{"formula": "Bi2SSe2", "sg": "Pnma", "case": "(010) surface, 6.1 Å film", "xc": "HSE06", "ionisation energy [eV]": 5.5}
{"formula": "NbTa2HfC4", "sg": "Pmm2", "xc": "SOGGA", "density of states N(E) averaged over approximately EF ± 0.4 eV [states/eV per atom]": 0.315}
{"formula": "PtFeHf4(101) slab", "sg": "P4/mcc", "case": "d_slab = 8.3 Å", "xc": "PBEsol", "E_surf [J/m²]": 2.1}
{"formula": "Ag2Cu3Pd2", "sg": "Cm", "xc": "PET-OMat-S (machine-learned potential)", "shear modulus (VRH average) [GPa]": 34.52, "E_Hill [GPa]": 95.08, "highest Γ-point phonon frequency of the simulation cell [cm⁻¹]": 198.8, "mixing energy relative to Pd2Ag5 and Pd2Cu5 in the C2/m structure [meV/atom]": 54.56, "Poisson's ratio νH in the Hill approximation": 0.377, "longitudinal sound velocity vl (polycrystalline) [km/s]": 4.161}
{"formula": "Be2LiNaP2(11-20) slab", "sg": "P-3m1", "case": "d_slab = 9.1 Å", "xc": "HSEsol", "calculated smallest valence-to-conduction band gap at the same k-point [eV]": 2.017}
{"formula": "AuSbS2(001) slab", "sg": "P-1", "case": "d_slab = 11.9 Å", "xc": "HSE06", "ionisation energy [eV]": 6.1}
{"formula": "GaAl2In2As4Sb", "sg": "Imm2", "xc": "r2SCAN", "mean atomic volume [Å^3/atom]": 26}
{"formula": "TaNi2AlGe2", "sg": "I4mm", "xc": "LDA", "density of states N(E) averaged over approximately EF ± 0.4 eV [states/eV per atom]": 0.414}
{"formula": "In6PAs5", "sg": "Cm", "xc": "SevenNet-0 (machine-learned potential)", "mean atomic volume [Å^3/atom]": 29}
{"formula": "LiC2HO2", "sg": "P-1", "case": "germanium on the carbon site (Ge_C) (next to 1 H), substituted fraction x = 1/12", "xc": "PET-OMat-S (machine-learned potential)", "substitution energy E_sub [eV]": 2.3}
{"formula": "Zr2Pt2GaAl", "sg": "P-6m2", "case": "neutral Al vacancy, 36-atom cell, from the pure elements", "xc": "PBEsol", "defect formation energy [eV]": 2.3}
{"formula": "Sn4Au2Pd(010) slab", "sg": "C2/m", "case": "d_slab = 4.2 Å", "xc": "PBEsol", "E_surf [J/m²]": 0.8}
{"formula": "VHfS2Se2", "sg": "Cm", "case": "atomically thin sheet, 1L", "xc": "HSEsol", "calculated VBM–CBM gap [eV]": 0.0}
{"formula": "PdCoSi", "sg": "P4/nmm", "case": "aluminum on the silicon site (Al_Si), substituted fraction x = 1/8", "xc": "PBEsol", "substitution energy E_sub [eV]": 0.8}
{"formula": "tetragonal SrTiO3", "sg": "I4/mcm", "case": "V substituting for Sr, 1 in 8", "xc": "HSE06", "remark": "doubtful: differences from other cells or methods may come from unequal k-meshes, smearings or other settings", "largest local spin magnetic moment μ_spin [Bohr magnetons]": 2.519}
{"formula": "CaNi2In2", "sg": "I4/mmm", "case": "(100) surface, 6.5 Å film", "xc": "vdW-DF", "electron work function [eV]": 3.7}
{"formula": "GaAgP2S6", "sg": "C2", "xc": "r²SCAN+D3(BJ)", "heat of formation [eV per atom]": -0.5}
{"formula": "PbCr2Tl2O8", "sg": "R-3m", "case": "neutral chromium-on-thallium antisite defect (Cr_Tl), 26-atom supercell, elemental reference states", "xc": "HSE06", "remark": "doubtful: it includes the strain energy of another functional's geometry", "defect formation energy [eV]": -0.5}
{"formula": "Mo5Ta11", "sg": "Pm", "xc": "r2SCAN", "density of states N(E) averaged over approximately EF ± 0.4 eV [states/eV per atom]": 0.982}
{"formula": "WTaO4(100) slab", "sg": "Pmn2_1", "case": "d_slab = 5.5 Å", "xc": "HSE12s+SOC", "electron affinity (EA) [eV]": 3.5}
{"formula": "In3Ti9O2", "sg": "P-3m1", "xc": "r2SCAN", "unit cell dimension a [Å]": 5.883, "c-axis length [Å]": 7.257}
{"formula": "InBiSb2Te6", "case": "bromine on the tellurium site (Br_Te) (next to 1 In and 2 Sb) in a sheet, substituted fraction x = 1/12", "xc": "LDA", "remark": "doubtful", "electron work function [eV]": 4.7}
{"formula": "Sc8C2N3", "sg": "C2/m", "xc": "LDA", "remark": "doubtful: it includes the strain energy of another functional's geometry", "heat of formation [eV per atom]": -1.4}
{"formula": "SnZr4S8", "sg": "R-3m", "case": "neutral zirconium interstitial (Zr_i), 26-atom supercell, elemental reference states", "xc": "PET-OMat-S (machine-learned potential)", "defect formation energy [eV]": -0.7}